DFT results

At the r2SCAN+rVV10 level, CsKPtSe2 in Imm2 shows a mean Bader basin volume (Cs) of 34.1 Å³, a mean Bader basin volume (K) of 23.0 Å³, a mean Bader basin volume (Pt) of 25.8 Å³ and a mean Bader basin volume (Se) of 32.2 Å³. According to r2SCAN, KLaZnS3 in Pnma has a mean Bader basin volume (K) of 20.4 Å³, a mean Bader basin volume (La) of 21.2 Å³, a mean Bader basin volume (Zn) of 13.0 Å³ and a mean Bader basin volume (S) of 30.4 Å³. According to r2SCAN, InV$_{4}$Hf in F$\bar{4}$3m, no. 216 has a mean Bader basin volume (Hf) of 16.3 Å³, a mean Bader basin volume (V) of 15.1 Å³ and a mean Bader basin volume (In) of 21.9 Å³. At the r2SCAN level, Eu3Ta2N6 in I4/mmm shows a mean Bader basin volume (Eu) of 16.8 Å³, a mean Bader basin volume (Ta) of 10.8 Å³ and a mean Bader basin volume (N) of 14.6 Å³. According to r2SCAN, Zn$_{4}$B$_{6}$O$_{12}$S in I$\bar{4}$3m, no. 217 has a mean Bader basin volume (Zn) of 10.4 Å³, a mean Bader basin volume (B) of 1.2 Å³, a mean Bader basin volume (O) of 12.2 Å³ and a mean Bader basin volume (S) of 26.1 Å³. According to r2SCAN, RhRu$_{2}$U in P4/mmm, no. 123 has a mean Bader basin volume (U) of 16.4 Å³, a mean Bader basin volume (Ru) of 15.3 Å³ and a mean Bader basin volume (Rh) of 15.5 Å³. According to r2SCAN+rVV10, Y$_{6}$Ge$_{2}$Te$_{3}$Se in C2/m, no. 12 has a mean Bader basin volume (Y) of 16.6 Å³, a mean Bader basin volume (Ge) of 35.3 Å³, a mean Bader basin volume (Te) of 40.2 Å³ and a mean Bader basin volume (Se) of 32.9 Å³. According to r2SCAN, Be$_{3}$ZnTlF$_{9}$ in P$\bar{6}$c2, no. 188 has a mean Bader basin volume (Tl) of 31.1 Å³, a mean Bader basin volume (Zn) of 8.4 Å³, a mean Bader basin volume (Be) of 1.3 Å³ and a mean Bader basin volume (F) of 15.2 Å³. At the r2SCAN+rVV10 level, C$_{28}$H$_{36}$N$_{12}$ in P$\bar{1}$, no. 2 shows a mean Bader basin volume (C) of 9.1 Å³, a mean Bader basin volume (H) of 6.6 Å³ and a mean Bader basin volume (N) of 13.3 Å³. At the r2SCAN+rVV10 level, C$_{31}$H$_{24}$N$_{9}$O in P1, no. 1 shows a mean Bader basin volume (C) of 9.5 Å³, a mean Bader basin volume (H) of 6.3 Å³, a mean Bader basin volume (O) of 13.2 Å³ and a mean Bader basin volume (N) of 21.0 Å³. At the r2SCAN level, Zn$_{8}$Cu$_{2}$Pd in Imm2, no. 44 shows a mean Bader basin volume (Pd) of 18.2 Å³, a mean Bader basin volume (Cu) of 13.9 Å³ and a mean Bader basin volume (Zn) of 13.2 Å³. According to r2SCAN, NbMn2Ga5 in I4/mmm has a mean Bader basin volume (Nb) of 15.9 Å³, a mean Bader basin volume (Mn) of 12.2 Å³ and a mean Bader basin volume (Ga) of 15.5 Å³. According to r2SCAN+rVV10, La$_{4}$As$_{2}$TeS in Imma, no. 74 has a mean Bader basin volume (La) of 23.4 Å³, a mean Bader basin volume (As) of 35.1 Å³, a mean Bader basin volume (Te) of 40.3 Å³ and a mean Bader basin volume (S) of 31.9 Å³. At the r2SCAN level, CoMo$_{3}$Zr$_{2}$ in P6$_{3}$/mmc, no. 194 shows a mean Bader basin volume (Zr) of 14.7 Å³, a mean Bader basin volume (Mo) of 19.2 Å³ and a mean Bader basin volume (Co) of 16.1 Å³. At the r2SCAN level, PdRh$_{3}$La$_{2}$Si$_{4}$ in P$\bar{4}$m2, no. 115 shows a mean Bader basin volume (La) of 20.0 Å³, a mean Bader basin volume (Rh) of 20.3 Å³, a mean Bader basin volume (Pd) of 19.0 Å³ and a mean Bader basin volume (Si) of 14.4 Å³. According to r2SCAN, InGa4Bi in F-43m has a mean Bader basin volume (In) of 24.5 Å³, a mean Bader basin volume (Ga) of 19.5 Å³ and a mean Bader basin volume (Bi) of 29.0 Å³. At the r2SCAN level, AuPt$_{2}$B in R$\bar{3}$m, no. 166 shows a mean Bader basin volume (Pt) of 16.6 Å³, a mean Bader basin volume (Au) of 19.1 Å³ and a mean Bader basin volume (B) of 5.8 Å³. According to r2SCAN, BaThP$_{2}$O$_{8}$ in C2/c, no. 15 has a mean Bader basin volume (Ba) of 24.4 Å³, a mean Bader basin volume (Th) of 16.8 Å³, a mean Bader basin volume (P) of 2.7 Å³ and a mean Bader basin volume (O) of 14.5 Å³. According to r2SCAN, KBa2ReN4 in P21 has a mean Bader basin volume (K) of 19.3 Å³, a mean Bader basin volume (Ba) of 26.2 Å³, a mean Bader basin volume (Re) of 13.3 Å³ and a mean Bader basin volume (N) of 18.7 Å³. According to r2SCAN+rVV10, WTa$_{2}$Se$_{6}$ in C2/m, no. 12 has a mean Bader basin volume (Ta) of 13.0 Å³, a mean Bader basin volume (W) of 15.2 Å³ and a mean Bader basin volume (Se) of 26.1 Å³. According to r2SCAN, Ruddlesden-Popper strontium orthostannate in I4/mmm, no. 139 has a mean Bader basin volume (Sr) of 17.2 Å³, a mean Bader basin volume (Sn) of 9.2 Å³ and a mean Bader basin volume (O) of 15.1 Å³. At the r2SCAN level, Ni$_{12}$Mn$_{3}$Sb in P4/mmm, no. 123 shows a mean Bader basin volume (Mn) of 10.1 Å³, a mean Bader basin volume (Ni) of 11.5 Å³ and a mean Bader basin volume (Sb) of 15.8 Å³. According to r2SCAN, Sr2AuN in R3m has a mean Bader basin volume (Sr) of 19.2 Å³, a mean Bader basin volume (Au) of 36.9 Å³ and a mean Bader basin volume (N) of 21.4 Å³. At the r2SCAN level, Zn$_{3}$Nb$_{2}$Ta$_{4}$C$_{3}$ in C2/c, no. 15 shows a mean Bader basin volume (Ta) of 14.1 Å³, a mean Bader basin volume (Nb) of 14.3 Å³, a mean Bader basin volume (Zn) of 18.0 Å³ and a mean Bader basin volume (C) of 11.0 Å³. According to r2SCAN, AgPt$_{2}$Mg$_{6}$ in P$\bar{3}$m1, no. 164 has a mean Bader basin volume (Mg) of 6.6 Å³, a mean Bader basin volume (Pt) of 45.8 Å³ and a mean Bader basin volume (Ag) of 26.9 Å³. At the r2SCAN level, CuMgY in C2/m, no. 12 shows a mean Bader basin volume (Y) of 18.9 Å³, a mean Bader basin volume (Mg) of 13.2 Å³ and a mean Bader basin volume (Cu) of 32.3 Å³. At the r2SCAN+rVV10 level, alpha-germanium monotelluride shows a mean Bader basin volume (Ge) of 21.0 Å³ and a mean Bader basin volume (Te) of 33.3 Å³. According to r2SCAN, SmZn3 in Pnma has a mean Bader basin volume (Sm) of 19.4 Å³ and a mean Bader basin volume (Zn) of 18.5 Å³. According to r2SCAN, zinc orthotitanate in C2, no. 5 has a mean Bader basin volume (Zn) of 9.7 Å³, a mean Bader basin volume (Ti) of 6.8 Å³ and a mean Bader basin volume (O) of 12.3 Å³. According to r2SCAN, RhNiW in Imm2, no. 44 has a mean Bader basin volume (W) of 13.7 Å³, a mean Bader basin volume (Ni) of 11.2 Å³ and a mean Bader basin volume (Rh) of 15.0 Å³. At the r2SCAN level, Pd$_{2}$Lu$_{2}$O$_{7}$ in Fd$\bar{3}$m, no. 227 shows a mean Bader basin volume (Lu) of 11.5 Å³, a mean Bader basin volume (Pd) of 11.3 Å³ and a mean Bader basin volume (O) of 11.5 Å³. According to r2SCAN, La2Pt6SnSi in Pmmn has a mean Bader basin volume (La) of 21.2 Å³, a mean Bader basin volume (Pt) of 22.8 Å³, a mean Bader basin volume (Sn) of 19.8 Å³ and a mean Bader basin volume (Si) of 9.8 Å³.